Calculations on interstitial H near SiO₂-covered polar faces of Al₀.₂₅Ga₀.₇₅N (0.0 Å into the amorphous SiO2 from interface 2, the N face, (000-1), of Al0.25Ga0.75N against SiO2, bonded to 1 O at charge +1, bonded to 1 N at charge -1, Fermi level at the VBM of Al0.25Ga0.75N, against H2 molecules) with HSE06 (remark: one site in one model; its depth differs with its charge; not checked against measurements) yield a formation energy (q = +1) of -2.46 eV.
With GGA-PBEsol, we obtain for the band of the O-H stretch of hydrogen-bonded OH bonded to Si (the lower in wavenumber of 2 such; 2 modes per cell) at the reacting site before the step O-H* + SiMe3(NMe2) → O-SiMe3* + HNMe2 on α-quartz SiO2(0001) with 9.7 geminal silanols per nm² (1.4 nm² cell) an average bond length for the stretching mode of 1.000 Å.
With r²SCAN, we obtain for (V_O + N) near the interface of β-Ga₂O₃(-201) with overlying amorphous Al₂O₃ (0.7 Å into the amorphous Al2O3 from interface 2) (remark: one site in one model; a metastable level in HSE06; the glass itself may hold the carrier; the same calculation in HSE06 missed its lab check) a (+2/+1) charge transition level above the VBM of β-Ga₂O₃ of 0.74 eV.
With r2SCAN ΔSCF, we obtain for the Ge–Al complex (Ge_{Ga}–Al_{Ga}) in wurtzite GaN (space group No. 186) (charge +1, atom: N with 1 Ge at 1.89 Å, 1 Al at 1.94 Å and 2 Ga at 2.00 Å, 1.9 Å from the defect) (remark: such values missed their lab check) a N 1s core-level shift (CLS) referenced to the ideal bulk crystal of 0.89 eV, an initial-state contribution to the N 1s core-level shift relative to the perfect crystal of 0.81 eV and a final-state relaxation contribution to the N 1s BE shift from the perfect-lattice value of 0.08 eV.
Calculations on C on N's site next to Y on Al's site in wurtzite AlN (space group P63mc) (charge 0, spin 1/2, about C3v symmetry, nucleus: N with 4 Al at 1.92 to 1.95 Å and 1 Y at 2.98 Å, 5.2 Å from the atom with the most spin) with PBEsol on HSE06 geometries yield an a_iso(¹⁴N) of 0.70 MHz, a ¹⁴N dipolar HFCC A_dip (A∥ = A_iso + 2A_dip) of 0.41 MHz, a quadrupolar coupling constant CQ for nitrogen-14 of 0.39 MHz and a spin density integrated over the atom's Voronoi cell of 0.008 electrons.
With CCSD(T)//ωB97X-D3(BJ), we obtain for the gas-phase conversion of RhCl₃F₃ to RhCl₄F₂ via protonolysis by HCl with release of HF (remark: the same calculation in ωB97M-V missed its lab check on transition metals' reaction enthalpies; a large T1 diagnostic; a ground state's spin is unsure; a species has a lower, rearranged form) an enthalpy change from reactants to products at 298 K of -75.2 kJ mol⁻¹.
Calculations on a free-standing (001) slab of antipolar orthorhombic (Pbca) ZrO₂ with 6 cation layers (indexed on a 10.1 × 5.3 × 5.1 Å cell, bare, doped with 1 La for Zr and 1 interstitial H per 53 Å² cell, dopants in the middle layers) with one-shot HSE06 on r2SCAN+rVV10 orbitals and geometries (remark: not checked against measurements; the k-mesh can miss a band edge) yield an ionization energy of the surface with the higher vacuum level of 7.75 eV, an ionization potential (IP) at the face with the lower vacuum level of 7.27 eV, an E_vac − E_CBM at the surface with the higher vacuum level of 2.94 eV, a lower-vacuum-level-side electron affinity of 2.46 eV and a calculated band gap (counting any surface states) of 4.81 eV.
With r2SCAN on HSE06 geometries, we obtain for the vacancy–O complex (V_{In}–O_{P}) in zinc-blende InP (charge -1, spin 1/2, about Cs symmetry, nucleus: In with 4 P at 2.53 to 2.60 Å, 6.36 Å from the atom with the most spin, mean of 2 alike) (remark: the isotropic part lacks core polarization; in a test radical the isotropic part was over 25% off the all-electron value) an A_iso(¹¹⁵In) of 38.2 MHz and an anisotropic ¹¹⁵In hyperfine interaction constant b (A∥ = a + 2b) of 4.82 MHz.